DFT (PBEsol) run on KLaSn₂O₆ (P4/mmm), +1.5% uniaxial strain parallel to [001] finished: mean transverse strain = -0.371 %
DFT (PBE) run on TaCo₆Ge₆ (P6/mmm), +1% uniaxial strain parallel to [11̄00] finished: mean transverse strain = -0.224 %
DFT (PBEsol) run on PdNi2 (P-3m1), +1% uniaxial strain along [0001] finished: mean transverse strain = -0.250 %
DFT (PBE) run on Ti7Nb2 (P-6m2), -1.6% uniaxial strain along [0001] finished: mean transverse strain = 0.386 %
DFT (PBEsol) run on MnCoGa₂ (I4/mmm), -2.25% uniaxial strain parallel to [001] finished: mean transverse strain = 0.902 %
DFT (PBEsol) run on LaAgOS (P3m1), +3.6% uniaxial strain parallel to [11̄00] finished: mean transverse strain = -1.563 %
DFT (PBEsol) run on BaZrIn6 (P4/mmm), -1% uniaxial strain along [001] finished: mean transverse strain = 0.304 %
DFT (PBE) run on Sr₃CrN₃ (P6₃/m), +1% uniaxial strain parallel to [0001] finished: mean transverse strain = -0.398 %
DFT (PBEsol) run on TiHfCN (R3m), -1.5% uniaxial strain parallel to [0001] finished: mean transverse strain = 0.350 %
DFT (PBEsol) run on ordered CuCl₀.₇₅Br₀.₂₅ (P3m1), +1.2% uniaxial strain parallel to [11̄00] (remark: doubtful) finished: mean transverse strain = -0.427 %
DFT (PBE) run on ScInN2 (R-3m), +4.5% uniaxial strain along [1-100] finished: mean transverse strain = -0.901 %
DFT (PBE) run on CuAu-I ordered In₀.₅Ga₀.₅As (P4̄m2), +3% uniaxial strain parallel to [110] finished: mean transverse strain = -0.939 %
DFT (PBE) run on ordered Ga₀.₇₅Al₀.₂₅N (P3m1), +1% uniaxial strain parallel to [0001] finished: mean transverse strain = -0.174 %
PBE+D3(BJ) run on WVS4 (P-6m2), -1% uniaxial strain along [1-100] finished: mean transverse strain = 0.170 %
r2SCAN meta-GGA run on PdAu₃ (I4/mmm), +0.75% uniaxial strain parallel to [001] finished: mean transverse strain = -0.357 %
DFT (PBEsol) run on ordered Cd₀.₆Zn₀.₄S₀.₆Se₀.₄ (R3m), -3% uniaxial strain parallel to [11̄00] finished: mean transverse strain = 1.043 %